Computed values

According to r2SCAN+rVV10, C₁₈H₁₂FeN₅O₃ in P2₁ has an energy of formation of -0.1 eV per atom.
At the HSE level, Sr2GdCu2RuO8 in P4/mbm shows a calculated band gap of 0.0 eV.
According to r²SCAN, alpha-TeO2 in P41212 has a gap slope with pressure of 26.0 meV/GPa, a calculated gap slope with log volume of -1.03 eV, a calculated least direct gap slope with log volume of -1.28 eV and a hydrostatic bulk modulus of 39.6 GPa. Experimentally, it has a bulk modulus of 46 GPa.
According to r²SCAN, IrFe₃Nb₂ in P6₃/mmc has a volume of 14 Å³ per atom.
At the r²SCAN level, NbTi₅ in Amm2 shows a mean Bader basin volume (Ti) of 15.9 Å³ and a mean Bader basin volume (Nb) of 25.7 Å³.
According to r2SCAN+rVV10, Cs₂Se₂O₅ in Cm has an electron density of states mass of 3.9 m_e, an effective density of conduction states at 300 K of 1.9e+20 per cm³, a distance to the next conduction band of 0.70 eV, a hole mass of 5.9 m_e, a hole density of states mass of 5.6 m_e and an effective density of valence states at 300 K of 3.3e+20 per cm³.
At the r²SCAN level, Ni₅Ca₂Sb₃ in Cmc2₁ shows a nearest neighbours (Ni–Sb) of 2.46 Å, a nearest neighbours (Ni–Ni) of 2.47 Å and a nearest neighbours (Ca–Ni) of 2.90 Å.
At the r²SCAN level, ordered HfGa₁.₅Al₀.₅ in Cmmm shows an elastic constant (C44) of 66.4 GPa, an elastic constant (C55) of 92.0 GPa and an elastic constant (C66) of 74.7 GPa.
According to r²SCAN, RuLa₃Sr in Cmmm has a reflectance (450 nm) of 50 %, a reflectance (550 nm) of 53 %, a reflectance (633 nm) of 52 % and a reflectance (650 nm) of 52 %.
According to r²SCAN, Ga₂Zn₄Sr₃ in C2/m has a states at the Fermi level per eV per atom of its element (Sr 4d) of 0.65, a states at the Fermi level per eV per atom of its element (Zn 3d) of 0.009, a states at the Fermi level per eV per atom of its element (Ga 4s) of 0.031 and a states at the Fermi level per eV per atom of its element (Ga 4p) of 0.46.
According to r²SCAN, the Mössbauer signal from 193Ir nuclei in Zn₃Ir₂Sr in P6/mmm has an isomer shift against Ir metal (Ir) of -0.09 mm/s.
At the r2SCAN+rVV10 level, C₁₄H₁₆CdN₂O₆S in C2/c shows an electron density of states mass of 5.5 m_e, an effective density of conduction states at 300 K of 3.3e+20 per cm³, a distance to the next conduction band of 0.00 eV, a hole mass of 5.0 m_e, a hole density of states mass of 4.0 m_e and an effective density of valence states at 300 K of 2e+20 per cm³.